First-principles data

Br3CrH4N [P6_3]
functional: PBEsol
theoretical energy band gap: 0.00 eV

BaNaNbO6Sn [F-43m]
functional: MACE-MPA-0 (machine-learned potential)
atomic volume: 13.7 Å^3/atom

NICl6 [P-421m]
functional: r²SCAN-L
theoretical minimum vertical band gap: 1.623 eV

C8H6N2O2S4 [P-1], at 1 GPa
functional: r²SCAN+D3(BJ)
remark: doubtful: the cell isn't fully relaxed
electron effective mass m*: 0.85 m0